Computed values

r²SCAN+rVV10 predicts that orthorhombic Ca₂Si has a calculated VBM–CBM gap of 0.48 eV. In the lab, Ca2Si (Pnma) shows a band gap of 0.9 eV (298 K).
r²SCAN+U predicts that Sr₅Mn₅O₁₃ (P4/m) has a calculated VBM–CBM gap of 1.11 eV.